Q: What does r²SCAN+rVV10 give for the etch step F2(g) → F (on a further I) + F (on a further I), with none of the surface's bonds parted, and I-I formed (the first reaction of F2 near the Si-Si dimer bond of (*Si)2(*SiI)SiI) on Si(100)-(2×1), with one I on each dimer atom (1.18 nm² cell) (remark: includes the strain of a crowded layer; its k-points omit Γ, so the gap may be too wide)?
A: The highest occupied level of the slab relative to the vacuum level before reaction is -5.53 eV and the energy of the lowest unoccupied state of the initial slab, referenced to vacuum is -4.13 eV.

Q: What does r²SCAN+rVV10 give for the etch step (*O)3SiF + HF(g) + NH3(g) → (*O)2SiF2 + *OH + NH3(g) (HF breaking the Si-O back bond, with NH3 as the proton's relay) on α-quartz SiO2(10-10) with a vicinal silanol density of 7.6 nm⁻² (1.31 nm² cell) (remark: the reference surface relaxed to a lower form)?
A: The highest occupied level of the slab relative to the vacuum level before reaction is -8.17 eV, the energy of the lowest unoccupied state of the initial slab, referenced to vacuum is -1.95 eV, the highest occupied energy level of the slab relative to vacuum after the reaction step and removal of any gaseous product is -8.30 eV and the lowest unoccupied orbital energy ε_LUMO of the slab relative to E_vac (post-step, any volatile product removed) is -2.17 eV.

Task: estimate the r²SCAN+rVV10 result for the etch step ClF3(g) → ClF2 (on 2 N) + F (on 1 Si), with the surface's N-Si and N-Si parted (ClF3 breaking its Cl-F bond) on bare β-Si3N4(10-10) (1.32 nm² cell).
Answer: highest occupied level of the slab relative to the vacuum level before reaction -5.13 eV, energy of the lowest unoccupied state of the initial slab, referenced to vacuum -3.27 eV and outward dipole moment of the cell with the products adsorbed, relative to the unreacted surface -0.50 e Å